At the PET-OMat-S (machine-learned potential) level, a neutral As vacancy in Al4PAsSb2 [Amm2] (48-atom cell, from the pure elements) shows an energy of formation of 3.43 eV.

At the HSE level, a neutral S vacancy (4-fold site) in CaGaAlS4 [Cmcm] (56-atom cell, from the pure elements) (remark: doubtful: it includes the strain energy of another functional's geometry) shows an energy of formation of 3.47 eV.

At the HSE level, neutral Zr on the Hf site (Zr_Hf) in Zn₃Zr₂Hf [No. 123] (24-atom cell, from the pure elements) (remark: doubtful: it includes the strain energy of another functional's geometry) shows an energy of formation of -0.20 eV.

At the r²SCAN+rVV10 level, a neutral Ga-on-Ag antisite in Sc2AgGa [Fm-3m] (32-atom cell, from the pure elements) shows an energy of formation of -0.58 eV.

According to r²SCAN+SOC, a neutral Hf vacancy (V_Hf) in ordered Hf₀.₅Zr₀.₅TiAs [No. 107] (30-atom cell, from the pure elements) (remark: doubtful: it includes the strain energy of another functional's geometry) has an energy of formation of 2.83 eV.

According to HSE, the neutral Kr interstitial (Krᵢ) in weberite FeNiNa₂F₇ (44-atom cell, from the pure elements) (remark: not the ground state; doubtful: it includes the strain energy of another functional's geometry) has an energy of formation of 2.57 eV.

According to SevenNet-0 (machine-learned potential), a neutral Au-on-Cr antisite in CrPdAu2 [P4/mmm] (32-atom cell, from the pure elements) has an energy of formation of -0.32 eV.

At the r²SCAN level, a neutral Sr vacancy (site 4 of 4) in Sr3Mg2 [P4/mmm] (40-atom cell, Mg-rich) shows an energy of formation of 1.43 eV.

At the SCAN+rVV10 level, the neutral He interstitial (Heᵢ) in Cu₃Ni [No. 12] (32-atom cell, Cu-rich) (remark: doubtful: it includes the strain energy of another functional's geometry) shows an energy of formation of 4.18 eV.

At the PET-OMat-S (machine-learned potential) level, a neutral S vacancy (V_S) (site 4 of 4) in Sn₃TaS₈ [No. 10] (24-atom cell, from the pure elements) (remark: doubtful: it includes the strain energy of another functional's geometry) shows an energy of formation of 1.55 eV.

At the r²SCAN level, a neutral Ga vacancy (V_Ga) (site 1 of 4) in Ga₄In₃Sb₇ [No. 1] (28-atom cell, from the pure elements) shows an energy of formation of 2.38 eV.

At the HSE level, a neutral O vacancy (V_O) (site 3 of 3) in HfGe₃O₈ [No. 12] (36-atom cell, from the pure elements) (remark: doubtful: it includes the strain energy of another functional's geometry) shows an energy of formation of 4.88 eV.